Within DFT (PBEsol), ScRhPtSn [I-4m2] is found to have an enthalpy of formation of -0.9 eV per atom.
Li2Sc2STe3 [C2] was studied in optB88-vdW (remark: doubtful: it includes the strain energy of another functional's geometry), where its enthalpy of formation equals -1.2 eV per atom.
In4AsP2Te [Cmmm] was studied in MACE-MPA-0 (machine-learned potential), where its enthalpy of formation equals 0.0 eV per atom.
ZnIn3PSe4 [P1] was studied in DFT-LDA (remark: doubtful: it includes the strain energy of another functional's geometry), where its enthalpy of formation equals -0.5 eV per atom.
Within PET-MAD-S 1.6 (machine-learned potential), BaCaBiBr [R-3m] is found to have an enthalpy of formation of -1.7 eV per atom.
Within GAM, ordered Si1.5Ge1.5N4 [Cc] (remark: doubtful: it includes the strain energy of another functional's geometry) is found to have an enthalpy of formation of -0.4 eV per atom.
Within TPSS, Ti3Ta3Al2C4 [P3m1] is found to have an enthalpy of formation of -0.8 eV per atom.
Within rev-vdW-DF2, LaPdPb [P63mc] is found to have an enthalpy of formation of -0.6 eV per atom.